Calculated properties

1. (110) MgCoO2 surface [P4/mmm, #123]: r²SCAN+U+rVV10 E_surf 1.24 J m⁻²
2. C5N6 [P3221]: r2SCAN meta-GGA calculated electronic band gap 2.92 eV
3. CeAl2Ge2 [P-3m1, #164]: r²SCAN+rVV10 (remark: the magnetic order is undecided) maximum magnetic moment on an individual atom 1.00 μB, magnetization 0.00 T, spin polarization ratio at the Fermi energy (absolute value) 0.00 %, ferromagnetic stabilization energy relative to the lowest competing magnetic order -1 meV per magnetic atom
4. BaW2O6 [C2/m, #12]: r²SCAN+U V/N 15.7 Å³/atom
5. manganese(II) selenate [Pnma, #62]: r²SCAN+U+rVV10 enthalpy of formation -1.28 eV/atom
6. Sc2TiCo5B2 [P4/mbm, #127]: GGA-PBEsol shear modulus G 116 GPa, Young's modulus 293 GPa
7. Sc3NiSi3 [Pnma, #62]: r2SCAN meta-GGA (remark: the magnetic order is undecided) magnetic moment 0.04 Bohr magnetons per atom
8. (01-18) Zr2FeNiSb2 surface [R3m, #160], spin-unpolarized: r2SCAN meta-GGA (remark: may be polar) E_surf 1.80 J m⁻²
9. AgMg2GaS4 [Pmn21], (110) surface: r2SCAN meta-GGA adsorption energy of intact H2 (r²SCAN) -0.16 eV
10. (001) BaRh3Sb2 surface [C2/m, #12]: r2SCAN meta-GGA E_surf 0.86 J m⁻²
11. LiYCu2Sb2 [P-3m1]: r²SCAN+rVV10 enthalpy of formation -0.62 eV/atom
12. Ag2ZnSiTe4 [I-42m, #121]: HSE06 hybrid DFT calculated minimum vertical gap between the valence and conduction bands 0.95 eV, calculated band gap with SOC 0.71 eV